DFT results

DFT-r2SCAN run on CuSbTe (Pnma) finished: formation energy = -0.1 eV/atom
the study of adsorption in BEEF-vdW (on RPBE's structures) run on Sn2MoNb4Si (I4/mcm, No. 140), (1 1 0) facet finished: spread of the adsorption energy of H over BEEF-vdW's ensemble = 0.07 eV
DFT-r2SCAN run on Zn6Hf6B (Fd-3m, No. 227), nonmagnetic calculation finished: volume = 17 Å³/atom
DFT-r2SCAN run on Ga5ZnSc2 (Pbam, No. 55) finished: bulk modulus = 89 GPa
r²SCAN+rVV10 run on SnAs2 (Pa-3, No. 205) finished: formation energy = 0.0 eV/atom
DFT-r2SCAN run on HfZr (P-6m2), (11-20) surface finished: surface energy = 1.9 J/m2
DFT-r2SCAN run on Sn2RuMg (Cmcm, No. 63) finished: formation energy = -0.2 eV/atom
DFT-r2SCAN run on NaBa4B10O18ClF2 (P21/c), (011) surface finished: surface energy = 0.7 J/m2
a calculation of effective masses (r²SCAN on HSE06's structure, without spin-orbit coupling) run on SnCu2BaS4 (P3121, No. 152) finished: density-of-states mass of the electrons = 0.18 mₑ, density-of-states mass of the holes = 1.47 mₑ, mean hole mass = 1.24 mₑ, electrons' least distance to the next band, among the states near their edge = 0.77 eV, electron mass in the lightest direction = 0.19 mₑ, electron mass in the heaviest direction = 0.21 mₑ
DFT-r2SCAN run on Ag16Ge7O24C (P1, No. 1), (1 0 0) facet finished: surface energy = 0.6 J/m2
DFT-r2SCAN run on Ba3Sb2O6 (P-1) finished: density = 5.57 g/cm³, energy above competing phases = -35 meV/atom, cohesive energy = 4.97 eV/atom
DFT-r2SCAN run on CuNaTe (P63/mmc, No. 194), (11-24) facet finished: surface energy = 0.4 J/m2
r²SCAN0 run on Y8Al7VO24 (P-1) (remark: the magnetic order is undecided) finished: largest atomic moment = 1.51 μB, magnetisation = 0.06 T
DFT-r2SCAN run on inverse spinel Ga2MgO4 (Imma, No. 74), (2 1 1) facet finished: surface energy = 1.7 J/m2
DFT-r2SCAN run on ZrCaP2 (R-3m, No. 166), (10-14) facet finished: surface energy = 0.7 J/m2
band alignment in G0W0 (on r²SCAN's bands) run on BiErO3 (Ibca, No. 73), (0 0 1) facet, against: water (remark: about 0.9 eV more on a face of like energy; a learned potential puts a cut that couldn't be used 0.12 J/m² lower; 4f levels left out) finished: ionisation energy by G0W0 = 4.76 eV, electron affinity by G0W0 = 1.14 eV, margin for making oxygen at pH 7 by G0W0 = -0.49 eV, limiting margin for splitting neutral water by G0W0 at the most stable face = -0.49 eV
r²SCAN+rVV10 run on GaBiO3 (R3c, No. 161), (01-12) facet finished: surface energy = 1.0 J/m2
DFT-r2SCAN run on TaZr2C2 (C2/c, No. 15), (1 1 -1) facet finished: work function = 3.5 eV
r²SCAN0 run on Bi11AsF36 (C2, No. 5) finished: magnetic moment = 0.0 μB/atom
DFT-r2SCAN run on TcV7Ca12O32 (P1, No. 1) finished: shear modulus = 32 GPa, Young's modulus = 85 GPa
derived from HSE06, and from the study of doping limits (r²SCAN+rVV10, against HSE06's band edges) run on In4CdSb4S (R3m, No. 160) finished: span between the two doping limits = 0.77 eV
DFT-r2SCAN run on In2GeSe (I-42d, No. 122), elements: Ge and Se finished: energy of the cheapest swap of Ge and Se = 0.60 eV
DFT-r2SCAN run on Hg3Li (P63/mmc, No. 194), (10-10) facet finished: work function = 3.8 eV
DFT-r2SCAN run on IrErO4 (P21/c, No. 14), V(O)[0] (remark: 4f moments left out) finished: change of the net moment by a vacancy = 1.84 μB